Computed values

gas-phase dissociation Ga(OiPr)2 → Ga(OiPr) + OiPr | PBE0-D3(BJ)//ωB97X-D3(BJ) (remark: not checked against measurements) | bond dissociation energy at 0 K: 1.56 eV
gas-phase dissociation IrMe(CO)4 → IrMe(CO)3 + CO | B2GP-PLYP-D3(BJ)//ωB97X-D3(BJ) (remark: not checked against measurements) | bond dissociation energy at 0 K: 0.98 eV
gas-phase dissociation SiH3(hfac) → SiH3 + hfac, hfac: hexafluoroacetylacetonato | ωB97M-V//ωB97X-D3(BJ) (remark: not checked against measurements) | bond dissociation energy at 0 K: 4.18 eV
the gas-phase dissociation ReOCl2 → ReOCl + Cl | B2GP-PLYP-D3(BJ)//ωB97X-D3(BJ) (remark: not checked against measurements) | bond dissociation energy at 0 K: 4.39 eV
gas-phase dissociation BH2Et → BHEt + H | B2GP-PLYP-D3(BJ)//ωB97X-D3(BJ) (remark: not checked against measurements) | bond dissociation energy at 0 K: 4.36 eV
the gas-phase dissociation MeCp → C6H6 (SMILES CC1=CC=C[C]1) + H, parent molecule: methylcyclopentadienyl radical | PBE0-D3(BJ)//ωB97X-D3(BJ) (remark: not checked against measurements) | bond dissociation energy at 0 K: 4.74 eV
vapor-phase elimination of atomic O from Ta(O)H$_2$ to give TaH$_2$ | PBE0-D3(BJ)//ωB97X-D3(BJ) (remark: not checked against measurements; a ground state's spin is unsure) | bond dissociation energy at 0 K: 8.29 eV
the gas-phase dissociation MoSF4 → MoSF3 + F | r2SCAN-D4//ωB97X-D3(BJ) (remark: not checked against measurements) | bond dissociation energy at 0 K: 4.74 eV
the gas-phase dissociation SnHEt2 → SnEt2 + H | CCSD(T)//ωB97X-D3(BJ) (remark: not checked against measurements) | bond dissociation energy at 0 K: 1.97 eV
the gas-phase dissociation SbO2(OH) → SbO2 + OH | CCSD(T)//ωB97X-D3(BJ) (remark: not checked against measurements) | bond dissociation energy at 0 K: 3.03 eV
gas-phase dissociation GaH2(NMe2) → GaH2 + NMe2 | B2GP-PLYP-D3(BJ)//ωB97X-D3(BJ) (remark: not checked against measurements) | bond dissociation energy at 0 K: 3.52 eV
gas-phase dissociation Hf(SiH3)(OMe)3 → Hf(OMe)3 + SiH3 | B2GP-PLYP-D3(BJ)//ωB97X-D3(BJ) (remark: not checked against measurements) | bond dissociation energy at 0 K: 2.95 eV
gas-phase dissociation Fe(CO)4(NCMe) → Fe(CO)4 + MeCN, NCMe: acetonitrile | B2GP-PLYP-D3(BJ)//ωB97X-D3(BJ) (remark: not checked against measurements; the double hybrid and the other functionals disagree; a ground state's spin is unsure; spin-contaminated) | bond dissociation energy at 0 K: 2.40 eV
Ge–N bond in gas-phase GeN, parent molecule: germanium mononitride | ωB97M-V//ωB97X-D3(BJ) (remark: not checked against measurements; an atom's spin-orbit lowering may be too small) | bond dissociation energy at 0 K: 3.46 eV
vapor-phase elimination of atomic O from IrO$_2$ to give IrO | ωB97M-V//ωB97X-D3(BJ) (remark: not checked against measurements; unsure, as CCSD(T) disagrees; includes a large, rough spin-orbit shift; a ground state's spin is unsure) | bond dissociation energy at 0 K: 5.23 eV
Pt–Cl bond in gas-phase PtCl | ωB97M-V//ωB97X-D3(BJ) (remark: not checked against measurements; a ground state's spin is unsure) | bond dissociation energy at 0 K: 3.41 eV
vapor-phase elimination of atomic H from C$_2$H$_5$ to give CH$_3$CH, parent molecule: ethyl radical | PBE0-D3(BJ)//ωB97X-D3(BJ) (remark: not checked against measurements; a ground state's spin is unsure) | bond dissociation energy at 0 K: 4.48 eV
gas-phase dissociation Al(nPr)Cl → Al(nPr) + Cl | r2SCAN-D4//ωB97X-D3(BJ) (remark: not checked against measurements) | bond dissociation energy at 0 K: 4.03 eV
dissociation of gaseous WF$_3$(NH$_2$) into WF$_3$ and NH$_2$ | r2SCAN-D4//ωB97X-D3(BJ) (remark: not checked against measurements; a ground state's spin is unsure) | bond dissociation energy at 0 K: 3.70 eV
vapor-phase elimination of atomic Cl from HfCl(OH)$_3$ to give Hf(OH)$_3$ | r2SCAN-D4//ωB97X-D3(BJ) (remark: not checked against measurements) | bond dissociation energy at 0 K: 5.36 eV
the gas-phase dissociation TeI → Te + I | r2SCAN-D4//ωB97X-D3(BJ) (remark: not checked against measurements) | bond dissociation energy at 0 K: 1.90 eV
gas-phase dissociation NiCl2(SMe2) → NiCl2 + Me2S | ωB97M-V//ωB97X-D3(BJ) (remark: not checked against measurements) | bond dissociation energy at 0 K: 1.09 eV
the gas-phase dissociation MnBr(CO)2 → Mn(CO)2 + Br | PBE0-D3(BJ)//ωB97X-D3(BJ) (remark: not checked against measurements) | bond dissociation energy at 0 K: 3.57 eV
dissociation of gaseous RuBr(CO)$_4$ into RuBr(CO)$_3$ and CO | r2SCAN-D4//ωB97X-D3(BJ) (remark: not checked against measurements) | bond dissociation energy at 0 K: 1.32 eV
the gas-phase dissociation AlMe2(iBu) → AlMe2 + iBu | CCSD(T)//ωB97X-D3(BJ) (remark: not checked against measurements) | bond dissociation energy at 0 K: 3.39 eV
the gas-phase dissociation AlH(OMe) → Al(OMe) + H | CCSD(T)//ωB97X-D3(BJ) (remark: not checked against measurements) | bond dissociation energy at 0 K: 1.41 eV
gas-phase dissociation BH(NEtMe) → BH + NEtMe | PBE0-D3(BJ)//ωB97X-D3(BJ) (remark: not checked against measurements) | bond dissociation energy at 0 K: 4.86 eV
the gas-phase dissociation TiF4(C2H4) → TiF3(C2H4) + F | PBE0-D3(BJ)//ωB97X-D3(BJ) (remark: not checked against measurements) | bond dissociation energy at 0 K: 5.05 eV
dissociation of gaseous TiF(NH$_2$) into TiF and NH$_2$ | B2GP-PLYP-D3(BJ)//ωB97X-D3(BJ) (remark: not checked against measurements) | bond dissociation energy at 0 K: 4.04 eV
vapor-phase elimination of atomic Br from BrCN to give CN, parent molecule: cyanogen bromide | ωB97M-V//ωB97X-D3(BJ) (remark: not checked against measurements) | bond dissociation energy at 0 K: 3.95 eV
the gas-phase dissociation Ta(NtBu)(OH)3 → Ta(NtBu)(OH)2 + OH | r2SCAN-D4//ωB97X-D3(BJ) (remark: not checked against measurements) | bond dissociation energy at 0 K: 5.37 eV
gas-phase dissociation Mo(tBu)Cl5 → Mo(tBu)Cl4 + Cl | ωB97M-V//ωB97X-D3(BJ) (remark: not checked against measurements; the neutral has a lower form) | bond dissociation energy at 0 K: 1.18 eV